an extra Al atom in hydrogenated amorphous carbon (a-C:H) with 36% H, charge 0, mean over cells' lowest sites by HSE06 on r2SCAN geometries (remark: not checked against measurements; the glass is a bond-switching model; the glass settled further in some cells; an electronic state is unsure) => E_sol (ref. free Al atom) -1.88 eV
SnO2 (P42/mnm) with Pb on 4.17% of the Sn sites (1.1×10²¹ cm⁻³), periodic array of neutral dopants, at the undoped r2SCAN lattice, no spin-orbit coupling by LAK on r2SCAN geometries (remark: not checked against measurements) => theoretical bandgap of the undoped material 2.197 eV, theoretical doped-supercell band gap (filled to empty bands, sampled k-points) 2.058 eV
a-TiO2 slab with 4.1 surface OH per nm², reaction [C6H6N]* + MoCl5 → Cl* + [C6H6N]MoCl4 at a full inhibitor layer of aniline (bound by aniline + OH* → C6H6N* + H2O; 2.7 per nm²), supercell area of 1.46 nm² by rev-vdW-DF2//r2SCAN+rVV10 (remark: not checked against measurements; from a constrained structure, not a true saddle; one patch of a glass that a learned potential made; the products lie above the transition state) => TS energy relative to separated reactants -1.17 eV
O in place of one N atom in the top plane of the N-terminated ε-TaN(10-11) surface by RPBE on rescaled rev-vdW-DF2 geometries (remark: the same calculation in rev-vdW-DF2 missed its lab check on pure metals) => substitution energy (O taken from gaseous H2O minus H2, N returned to gaseous NH3 minus 3/2 H2) -0.79 eV, seg. energy (ref. like site at depth 4.8 Å, negative favors this site) -1.36 eV
Mo(OH)Cl4(a) + H(a) → MoCl4(a) + H2O(a) reaction on the Si-terminated (10-11) slab of hexagonal MoSi2 by optB88-vdW//rev-vdW-DF2 (remark: the same calculation in rev-vdW-DF2 missed its lab check; the surface itself rearranges; the saddle is only one stage's, and another may be higher; DFT didn't follow the whole path) => Ea relative to separately adsorbed reactants 1.99 eV
substitutional Si_Zr defect at the (100) 180° domain wall of Pca2_1 ZrO2, same tetragonal distortion in both domains, no polar-layer offset, q = 0, defect at nonpolar parent coordinates (0, 0, 0), 51 Å² of DW per defect by r2SCAN on r2SCAN+rVV10 geometries (remark: not checked against measurements; the defect partly reverses its neighbours; the two domains differ here, though by symmetry they shouldn't) => absolute value of the defect energy difference between the two domains 0.396 eV
Hf(OiPr)4 adsorbed on bare Co(0001), molecular adsorbate, areal density 0.68 nm⁻² by r2SCAN+rVV10 => shortest interfacial Hf-Co bond, adsorbate Hf to substrate Co 2.64 angstrom, shortest interfacial O-Co bond, adsorbate O to substrate Co 1.97 angstrom, largest change in Hf-O bond length on adsorption 0.280 angstrom, largest change in C-O bond length on adsorption 0.049 angstrom, largest change in C-H bond length on adsorption 0.016 angstrom
amorphous SiOC (9 at.% C, no H, modeled as Si42C10O64), one HCl molecule, diffusion bottleneck of a single cell, in an Si7O7 ring, centered 2.33 Å from the closest atom of the guest-free glass, closest contact d(H–O) = 2.19 Å by transition-state theory on r2SCAN+rVV10 (remark: not checked against measurements; the glass is a bond-switching model; may hold only below about 10^4 Pa; for the intact gas, which may also react with the glass; uncertain by an order of magnitude or more; a real film may be far more permeable) => base-10 logarithm of the gas permeability of that cell in mol/(m·s·Pa) at 25 °C in the dilute limit -34.8
La-doped wurtzite Al0.67Sc0.33N with La on 4.17% of cation sites, σ = 0, monodomain, single SQS configuration, Al30Sc16La2N48 by DFT-LDA (remark: not checked against measurements) => elastic constant C11 283 GPa, elastic constant C12 151 GPa, elastic constant C13 134 GPa, elastic constant C33 189 GPa, elastic constant C44 91 GPa
fluorinated hexagonal wurtzite (P6_3mc) ZnO(10-10) with 11.9 F/nm², reaction Zn* + pyridine(g) → Zn(py)* (py = pyridine) at a top Zn atom (originally bonded to 4 F and 1 O), cell area 1.34 nm² by r2SCAN+rVV10 (remark: not checked against measurements; a state may be metastable; the surface is metastable, as it has a lower form) => reaction energy of the ligand uptake step -1.37 eV
gaseous PhCOOH, name: benzoic acid by ωB97X-D3(BJ) => Hirshfeld partial charge on the OH unit 0.02 e, minimum Hirshfeld atomic charge among C atoms with no attached H -0.03 e, highest Hirshfeld atomic charge of any C without C–H bonds 0.20 e, net Hirshfeld charge on the oxygen atom carrying no hydrogen atoms -0.29 e, least positive Hirshfeld partial charge among the CH groups 0.01 e, maximum Hirshfeld partial charge among the CH groups 0.03 e
amorphous oxide with a metal composition of In:Ga:Zn = 1:1:2, O atom (neighbours Zn at 1.83 Å (which has 3 O), Ga at 1.85 Å (4 O), Zn at 1.95 Å (5 O); 3.45 Å from the defect) at an O vacancy holding one H (charge -1; as H on metal; the missing O was bonded to 1 Ga and 2 Zn; nearest metals Ga at 1.8 Å, Zn at 2.0 Å, Zn at 2.6 Å, Zn at 3.2 Å and Zn at 3.7 Å) by r2SCAN meta-GGA (remark: such values missed their lab check; a learned potential made the glass; it may ionize in a larger cell; metals trap two of the electrons, and in HSE06 such forms are almost never as stable as charge +1; includes a lasting rearrangement of the glass) => ¹⁷O QCC (C_Q) 4.58 MHz, electric field gradient asymmetry parameter 0.49
amorphous Al2O3 surface with OH at an areal density of 7.2 nm⁻², intact adsorbed SiH2I2, surface coverage 0.90 nm⁻² by r2SCAN on r2SCAN+rVV10 geometries (remark: one small patch, and a learned potential made the glass; the surface is metastable, as it has a lower form; partly dissociated, with a bond stretched by over 18%; a bond of the surface opens) => vacuum-level shift upon adsorption (vs. the adsorbate-free surface) 0.54 eV
a-Al2O3/a-InGaZn4O7 stack, O atom (bonded to 4 Zn at 1.94 to 2.03 Å; 1.8 Å into the amorphous InGaZn4O7 from the interface) in a stack by HSE06 hybrid DFT (remark: one small model of the interface) => IAO partial charge on O in the ground state -1.36 e
HF-aided reaction of SiF3-N(SiH3)2 (SiN cluster model) with liquid water to break the Si-N bond, explicit solvation by 3 further H2O, 1 mol dm⁻³ etchant, by an associative mechanism by ωB97M-V/SMD//B3LYP-D4 (remark: this method missed its lab check; a structure keeps a stray imaginary mode; ωB97M-V's Si-N barriers are far below those from measured etch rates) => maximum Gibbs energy rise from the reactants or any minimum to a later transition state at 25 °C 71.0 kJ/mol, log10 of the Eyring rate constant per bond (s⁻¹) at 25 °C and 1 M etchant 0.4, dilute-limit log k at 25 °C (k = second-order Eyring rate constant per bond in M⁻¹ s⁻¹) 6.0
reactant complex for gas-phase abstraction from TiCl4 by CH3 to give TiCl3 and CH3Cl, S = 1/2 by PW6B95-D3(BJ)//ωB97X-D3(BJ) (remark: not checked against measurements) => enthalpy at 298 K with respect to the infinitely separated reactants -7.6 kJ/mol
MoO(acac) on Mo(110), acac: acetylacetonate by rev-vdW-DF2 => shortest adsorbate-surface Mo-Mo bond length 2.50 angstrom, nearest-neighbour C_ads–Mo_surf distance 2.14 angstrom, nearest-neighbour O_ads–Mo_surf distance 2.10 angstrom, maximum C-C bond length within the adsorbate 1.52 angstrom, max. C-O bond length (adsorbate) 1.43 angstrom, r(Mo–C) within the adsorbate 2.34 angstrom
α-cristobalite SiO2(101) with 4.9 single Si-OH groups per nm², reaction O-SiMe2(NMe2)* + NH2 → O-SiMe(NMe2)(CH2)* + NH3 (hydrogen abstraction by a radical; following O-H* + SiMe2(NMe2)2 → O-SiMe2(NMe2)* + HNMe2; the grafted Si is bonded to one O of the surface), surface supercell of 1.63 nm² by ωB97M-V//r2SCAN+rVV10 (remark: not checked against measurements) => adsorption energy before reaction (negative if bound) -0.21 eV, energy change on going from the separated reactants to the separated products -0.27 eV, reaction energy ΔE, separated reactants → adsorbed products (before desorption) -0.40 eV, E_des of the gaseous product 0.13 eV
SrTiO3 (perovskite, 4 f.u. cell, 1 La in place of Sr, 1 Al in place of Ti), lowest-energy configuration found, (001) film under +2% biaxial strain, space group P1, pseudocubic axes with a ≤ b by DFT-LDA (remark: the same calculation in r2SCAN+rVV10 missed its lab check; functionals disagree on how polar it is; for one orientation of the dopants; the cell is polar, so this may be a frozen ferroelectric's response; its symmetry isn't settled; r2SCAN+rVV10 missed a lab check of how strain shifts anatase's soft mode; omits the quantum motion that keeps real SrTiO3 non-polar) => soft-mode wavenumber along a 27 1/cm, polar soft-mode frequency ωSM along b 27 1/cm, frequency of the soft mode polarized along c 137 1/cm, soft-mode fraction of the ionic dielectric constant along a 0.30, relative weight of the soft mode in the phonon part of the permittivity (E ∥ b) 0.39, proportion of the ionic dielectric response along c arising from the soft phonon 0.17
Re(0001) with 1.0×10¹⁴ Br/cm² on its terrace, etch step *ReBr2 + *Br → ReBr3(g) (the Re is an adatom, and takes Br from the terrace), cell area 1.05 nm² by RPBE//r2SCAN+rVV10 (remark: not checked against measurements; the open-shell product is less sure) => desorption energy (E_des) of the gas-phase product 3.85 eV, desorption energy of the gaseous product relative to its most stable adsorbed state found 3.90 eV
Ti-doped m-ZrO2 (P21/c), 6.25 cat% Ti, in-plane lattice fixed to the polar phase's (001) plane at +3% biaxial strain, most stable orientation of this phase, one Zr30Ti2O64 special quasirandom structure by r2SCAN+rVV10 (remark: not checked against measurements) => smallest pseudocubic lattice constant 5.093 angstrom, pseudocubic lattice parameter bpc, with apc ≤ bpc ≤ cpc 5.192 angstrom, maximum pseudocubic lattice parameter 5.422 angstrom
SiFI(ads) → SiF(ads) + I(ads) on Si-terminated CoSi2(111) by rev-vdW-DF2 (remark: this method missed its lab check) => transition-state energy relative to the adsorbed reactant 0.34 eV
the gas-phase reaction SiCp(OMe)3 → Si(OMe)3 + Cp by a collision-limit estimate on PBE0-D3(BJ) (remark: not checked against measurements) => upper-limit estimate of log10(k∞ / s⁻¹) at T = 200 °C -15.2, upper-limit estimate of log10(k∞ / s⁻¹) at T = 300 °C -9.1, upper-limit estimate of log10(k∞ / s⁻¹) at T = 400 °C -4.8
IrCl(CO)2* → IrCl(CO)* + CO* on Si-terminated IrSi(011) (b < a < c) by optB88-vdW//rev-vdW-DF2 (remark: the same calculation in rev-vdW-DF2 missed its lab check) => transition-state energy relative to the adsorbed reactant 0.59 eV
ordered In0.125Al0.875N (space group #8), beryllium atom occupying an indium lattice site, chemically ordered alloy by DD-RSH-CAM => shortest Be–N separation, defect charge +3 1.59 angstrom, magnitude of the Be displacement from its lattice site for defect charge +3 0.64 angstrom, shortest Be–N separation, defect charge 0 1.71 angstrom, magnitude of the Be displacement from its lattice site for defect charge 0 0.43 angstrom, shortest Be–N separation, defect charge -1 1.81 angstrom, magnitude of the Be displacement from its lattice site for defect charge -1 0.03 angstrom
2H-WS2, tin atom occupying a sulfur lattice site, μi = μi(pure element) for every species by rev-vdW-DF2 with HSE06 band edges (remark: not converged with the cell's size; not checked against measurements) => defect formation energy at mid-gap 3.37 eV, ground-state defect charge for EF − EV = Eg/2 -1 e
B2 ScZn, structure optimized with r2SCAN by PBEsol + Boltzmann transport with a constant relaxation time (remark: the same calculation in r2SCAN missed its lab check on Hall coefficients for a constant mean free path; the mean Hall coefficient's sign depends on the scattering that is assumed) => initial slope dρ_H/dB of the ordinary Hall resistivity at 295 K (negative if electron-like) 1.44 ×10⁻¹⁰ m³/C
Mo-doped Σ7 (0001) twist grain boundary in hcp Ru, solute on the Ru site 1.1 Å away from the interface plane, boundary area of 1.33 nm² per solute atom by r2SCAN meta-GGA (remark: this method missed its lab check) => dopant or impurity segregation energy, bulk Ru substitutional site as zero (negative if trapped) -0.14 eV
reaction IrCp(CO)* → Ir(Cp)* + CO* on Al/Ir-terminated IrAl(110) by r2SCAN+rVV10//rev-vdW-DF2 (remark: the same calculation in rev-vdW-DF2 missed its lab check) => transition-state energy relative to the adsorbed reactant 0.07 eV
Cu (space group #225), O_i–P_Cu defect pair, 108-site supercell, pair distance 1.64 Å, no shared host neighbors, O coordinated to 4 Cu by r2SCAN meta-GGA => off-centre shift of phosphorus relative to its lattice site 0.65 angstrom
reaction Ni(acac)2* → Ni(acac)* + acac* on Al/Ni-terminated NiAl(110) precovered with 2.4 CH3 per nm², 1.64 nm² cell, acac: acetylacetonate by RPBE//rev-vdW-DF2 (remark: only an estimate, as no saddle converged; the reactant is unbound in this method, so this means little) => transition-state energy relative to the adsorbed reactant 1.02 eV
Mo(CO)6/a-InGaZnO4, clean amorphous surface, molecular adsorbate, areal density 0.86 nm⁻² by r2SCAN+rVV10 (remark: not checked against measurements; one small patch, and a learned potential made the glass) => binding energy to the surface (negative if bound) -1.07 eV